With r²SCAN+rVV10, we obtain for MnScSn2Te5 [Cmc21] a Mn-site Vzz of -2.10 ×10²¹ V/m², a (Vxx − Vyy)/Vzz at the Mn site of 0.71, an abs(CQ) for Mn of 16.7 MHz, a highest nuclear quadrupole resonance frequency of manganese of 4.64 MHz, a Sc-site Vzz of 1.67 ×10²¹ V/m² and a (Vxx − Vyy)/Vzz at the Sc site of 0.26.
Calculations on CsK2TlI4 [P2/m] with r²SCAN+rVV10 yield an average QTAIM atomic volume of Cs of 40.0 Å³, an average QTAIM atomic volume of K of 23.3 Å³, an average QTAIM atomic volume of Tl of 36.3 Å³ and an average QTAIM atomic volume of I of 60.4 Å³.
With r2SCAN, we obtain for Pr2Zn5Sn [Cmcm] a L* of 76, a CIE 1976 a* coordinate of 1, a CIELAB b* of -4 and a C*ab of 4.
Calculations on CrPO4·H2O [C2/c] with r²SCAN+U yield a hole effective mass at 3° from [10−1] of 1.4 mₑ, a hole mass along the b-axis of 5.4 mₑ and a hole effective mass at 4° from [101] of 19 mₑ.